{"formula": "Sn₂Si", "sg": "Imma", "xc": "r²SCAN", "density ρ [g/cm3]": 4.992, "average nearest-neighbor distance [angstrom]": 2.563, "a [angstrom]": 4.326, "unit-cell edge length b [angstrom]": 13.15, "length of lattice vector c [angstrom]": 6.210, "average distance from the Sn site to its 4 nearest neighbors [angstrom]": 2.754}
{"formula": "Ga₄PSb₃", "sg": "Cmmm", "xc": "r²SCAN", "density ρ [g/cm3]": 6.387, "average nearest-neighbor distance [angstrom]": 2.704, "a [angstrom]": 8.051, "unit-cell edge length b [angstrom]": 11.23, "length of lattice vector c [angstrom]": 3.883, "average distance from the Ga site to its 6 nearest neighbors [angstrom]": 2.806}
{"formula": "Cs₂MnI₅Br", "sg": "I4mm", "xc": "r²SCAN", "density ρ [g/cm3]": 4.621, "average nearest-neighbor distance [angstrom]": 2.961, "a [angstrom]": 8.020, "length of lattice vector c [angstrom]": 11.56, "average distance from the Cs site to its 12 nearest neighbors [angstrom]": 4.041}
{"formula": "YScGa2N4", "sg": "C2/m", "xc": "r²SCAN", "density ρ [g/cm3]": 5.941, "average nearest-neighbor distance [angstrom]": 2.134, "a [angstrom]": 10.16, "unit-cell edge length b [angstrom]": 3.126, "length of lattice vector c [angstrom]": 5.833, "β angle of the conventional unit cell [degrees]": 96.42}
{"formula": "In₂Ga₂P₂SbAs", "sg": "P2", "xc": "HSE", "density ρ [g/cm3]": 5.070, "average nearest-neighbor distance [angstrom]": 2.495, "a [angstrom]": 5.882, "unit-cell edge length b [angstrom]": 5.930, "length of lattice vector c [angstrom]": 5.894, "β angle of the conventional unit cell [degrees]": 90.25}
{"formula": "GaSbO3", "sg": "R3m", "xc": "r²SCAN", "density ρ [g/cm3]": 6.285, "average nearest-neighbor distance [angstrom]": 1.928, "a [angstrom]": 5.572, "length of lattice vector c [angstrom]": 7.060, "average distance from the Ga site to its 6 nearest neighbors [angstrom]": 2.026}
{"formula": "AuPbSb", "sg": "F4̄3m", "xc": "r²SCAN", "density ρ [g/cm3]": 10.59, "average nearest-neighbor distance [angstrom]": 2.992, "a [angstrom]": 6.909, "average distance from the Pb site to its 4 nearest neighbors [angstrom]": 2.992}
{"formula": "Nb₄Cr", "sg": "R3̄m", "xc": "r²SCAN", "density ρ [g/cm3]": 8.430, "average nearest-neighbor distance [angstrom]": 2.727, "a [angstrom]": 4.487, "length of lattice vector c [angstrom]": 14.36, "mean first-shell distance at the Nb site [angstrom]": 2.904}
{"formula": "lutetium(III) oxide", "sg": "Pnma", "xc": "r²SCAN", "density ρ [g/cm3]": 11.08, "average nearest-neighbor distance [angstrom]": 2.215, "a [angstrom]": 5.853, "unit-cell edge length b [angstrom]": 3.228, "length of lattice vector c [angstrom]": 12.63, "average bond length from Lu to its 6 closest atoms [angstrom]": 2.284, "measured": "Lu2O3 (Ia-3): density 9.42 g/cm³ (theoretical density)"}
{"formula": "BeHg3Te3S", "sg": "R3m", "xc": "r²SCAN", "density ρ [g/cm3]": 7.240, "average nearest-neighbor distance [angstrom]": 2.466, "a [angstrom]": 8.755, "length of lattice vector c [angstrom]": 10.63, "mean nearest-neighbor distance dNN(Te) [angstrom]": 2.517, "mean nearest-neighbor distance dNN(S) [angstrom]": 2.067}
{"formula": "titanium(II) telluride", "sg": "Pnma", "xc": "r²SCAN", "density ρ [g/cm3]": 6.753, "average nearest-neighbor distance [angstrom]": 2.703, "a [angstrom]": 6.797, "unit-cell edge length b [angstrom]": 3.780, "length of lattice vector c [angstrom]": 6.717, "average distance from the Te site to its 6 nearest neighbors [angstrom]": 2.837}
{"formula": "Nb2SO3", "sg": "Pm", "xc": "r2SCAN+D3(BJ)", "density ρ [g/cm3]": 4.955, "average nearest-neighbor distance [angstrom]": 2.108, "a [angstrom]": 5.297, "unit-cell edge length b [angstrom]": 3.050, "length of lattice vector c [angstrom]": 5.802, "β angle of the conventional unit cell [degrees]": 108.1}
{"formula": "B20 RuGe", "case": "uniaxially strained by -3% along [001]", "xc": "r²SCAN", "density ρ [g/cm3]": 10.16, "average nearest-neighbor distance [angstrom]": 2.440, "shortest Ge–neighbor distance in the first coordination shell [angstrom]": 2.440, "longest Ge–X distance (X = first-shell neighbor) [angstrom]": 3.058, "mean ε_trans [%]": 1.153}
{"formula": "CuC₂N₂S₂", "sg": "C2/m", "xc": "r2SCAN+rVV10", "density ρ [g/cm3]": 2.599, "average nearest-neighbor distance [angstrom]": 1.399, "a [angstrom]": 10.33, "unit-cell edge length b [angstrom]": 3.799, "length of lattice vector c [angstrom]": 5.975, "β angle of the conventional unit cell [degrees]": 101.7, "measured": "CuC2N2S2 (P-1): density 2.356 g/cm³"}
{"formula": "BaAl2PbO6", "sg": "R-3", "xc": "HSE", "density ρ [g/cm3]": 5.579, "average nearest-neighbor distance [angstrom]": 2.005, "a [angstrom]": 5.183, "length of lattice vector c [angstrom]": 18.98, "average distance from the Al site to its 3 nearest neighbors [angstrom]": 1.901}
{"formula": "Sr₃Ca₅N₄Se", "sg": "Cm", "xc": "HSE", "density ρ [g/cm3]": 3.126, "average nearest-neighbor distance [angstrom]": 2.496, "a [angstrom]": 12.72, "unit-cell edge length b [angstrom]": 8.081, "length of lattice vector c [angstrom]": 7.621, "β angle of the conventional unit cell [degrees]": 125.8}
{"formula": "chalcopyrite-type zinc tin antimonide", "xc": "r²SCAN", "density ρ [g/cm3]": 5.626, "average nearest-neighbor distance [angstrom]": 2.693, "a [angstrom]": 6.311, "length of lattice vector c [angstrom]": 12.67, "average bond length from Sb to its 4 closest atoms [angstrom]": 2.740, "measured": "density 5.752 g/cm³ (chalcopyrite, X-ray), a = 6.273, c = 12.546 Å (chalcopyrite, 298 K)"}
{"formula": "Pt2CdGa", "sg": "P4/mmm", "xc": "r²SCAN", "density ρ [g/cm3]": 14.99, "average nearest-neighbor distance [angstrom]": 2.699, "a [angstrom]": 2.917, "length of lattice vector c [angstrom]": 7.452, "average distance from the Cd site to its 12 nearest neighbors [angstrom]": 2.935}
{"formula": "HfPt₂S₂Se₄", "sg": "Cm", "xc": "r2SCAN+D3(BJ)", "density ρ [g/cm3]": 7.998, "average nearest-neighbor distance [angstrom]": 2.482, "a [angstrom]": 18.40, "unit-cell edge length b [angstrom]": 3.670, "length of lattice vector c [angstrom]": 5.833, "β angle of the conventional unit cell [degrees]": 91.09}
{"formula": "Tl₂HSCl", "sg": "P4mm", "xc": "r²SCAN", "density ρ [g/cm3]": 6.348, "average nearest-neighbor distance [angstrom]": 2.418, "a [angstrom]": 5.693, "length of lattice vector c [angstrom]": 3.851, "average distance from the Cl site to its 18 nearest neighbors [angstrom]": 3.787}
{"formula": "CdBiSbTe", "sg": "R3m", "xc": "r²SCAN", "density ρ [g/cm3]": 5.983, "average nearest-neighbor distance [angstrom]": 2.870, "a [angstrom]": 4.502, "length of lattice vector c [angstrom]": 27.07, "average distance from the Bi site to its 4 nearest neighbors [angstrom]": 3.160}
{"formula": "HgMg₃STe₃", "sg": "P3m1", "xc": "r²SCAN", "density ρ [g/cm3]": 4.573, "average nearest-neighbor distance [angstrom]": 2.671, "a [angstrom]": 4.468, "length of lattice vector c [angstrom]": 14.46, "average distance from the Mg site to its 4 nearest neighbors [angstrom]": 2.709}
{"formula": "Rb₂Zn₂PAs", "sg": "P6̄m2", "xc": "r²SCAN", "density ρ [g/cm3]": 4.141, "average nearest-neighbor distance [angstrom]": 2.804, "a [angstrom]": 4.160, "length of lattice vector c [angstrom]": 10.90, "average distance from the Rb site to its 12 nearest neighbors [angstrom]": 3.633}
{"formula": "NaBiZr₂O₆", "sg": "Imm2", "xc": "r²SCAN", "density ρ [g/cm3]": 6.303, "average nearest-neighbor distance [angstrom]": 2.128, "a [angstrom]": 5.810, "unit-cell edge length b [angstrom]": 7.992, "length of lattice vector c [angstrom]": 5.792, "average distance from the Zr site to its 6 nearest neighbors [angstrom]": 2.104}
{"formula": "Sn₂MnO₄", "sg": "P4₂/mbc", "xc": "r²SCAN", "remark": "not the ground state", "density ρ [g/cm3]": 5.820, "average nearest-neighbor distance [angstrom]": 1.963, "a [angstrom]": 8.384, "length of lattice vector c [angstrom]": 5.786, "average distance from the Mn site to its 6 nearest neighbors [angstrom]": 1.920}
{"formula": "NbMo3S4Se2Te2", "sg": "P3m1", "xc": "rVV10", "density ρ [g/cm3]": 5.979, "average nearest-neighbor distance [angstrom]": 2.573, "a [angstrom]": 3.374, "length of lattice vector c [angstrom]": 25.98, "average distance from the Nb site to its 6 nearest neighbors [angstrom]": 2.505}
{"formula": "Na2HgBrCl3", "sg": "Amm2", "xc": "r²SCAN", "density ρ [g/cm3]": 3.943, "average nearest-neighbor distance [angstrom]": 2.755, "a [angstrom]": 3.968, "unit-cell edge length b [angstrom]": 11.68, "length of lattice vector c [angstrom]": 7.866, "average bond length from Br to its 4 closest atoms [angstrom]": 2.917}
{"formula": "zinc silicon nitride", "sg": "R3m", "xc": "r²SCAN", "density ρ [g/cm3]": 4.824, "average nearest-neighbor distance [angstrom]": 1.774, "a [angstrom]": 3.053, "length of lattice vector c [angstrom]": 15.54, "average distance from the Si site to its 4 nearest neighbors [angstrom]": 1.816}
{"formula": "Pd₂Cu₃In", "sg": "P6̄2m", "xc": "r²SCAN", "density ρ [g/cm3]": 10.00, "average nearest-neighbor distance [angstrom]": 2.654, "a [angstrom]": 4.779, "length of lattice vector c [angstrom]": 4.351, "average distance from the Pd site to its 12 nearest neighbors [angstrom]": 2.705}
{"formula": "Zr₂SiGeO₈", "sg": "I4̄m2", "xc": "HSE", "density ρ [g/cm3]": 5.033, "average nearest-neighbor distance [angstrom]": 1.756, "a [angstrom]": 6.664, "length of lattice vector c [angstrom]": 6.108, "average distance from the Zr site to its 8 nearest neighbors [angstrom]": 2.207}
{"formula": "YInSc₂Ga₂N₆", "sg": "Cm", "xc": "r²SCAN", "density ρ [g/cm3]": 5.742, "average nearest-neighbor distance [angstrom]": 2.013, "a [angstrom]": 11.44, "unit-cell edge length b [angstrom]": 3.310, "length of lattice vector c [angstrom]": 8.535, "β angle of the conventional unit cell [degrees]": 112.3}
{"formula": "spinel magnesium orthogermanate", "case": "uniaxially strained by -3% along [001]", "xc": "HSE", "density ρ [g/cm3]": 4.440, "average nearest-neighbor distance [angstrom]": 1.845, "shortest Ge–neighbor distance in the first coordination shell [angstrom]": 1.775, "longest Ge–X distance (X = first-shell neighbor) [angstrom]": 1.775, "mean ε_trans [%]": 0.918, "measured": "unstrained Mg2GeO4 (spinel, Fd-3m): density 4.389 g/cm³ (single crystal, 298 K)"}